First-principles data

Cr3ReFe2Al2 (space group Fmmm) by AM05 (remark: doubtful: it includes the strain energy of another functional's geometry) => E_mix (ref. Cr2FeAl and Re2FeAl, both Pmmm) -46.77 meV atom⁻¹
orthorhombic CrRe3Fe2Al2 intermetallic (space group Fmmm) by PBEsol (remark: doubtful: the cell and its end members may not have kept one structure) => E_mix (ref. Cr2FeAl and Re2FeAl, both Pmmm) -1.841 meV atom⁻¹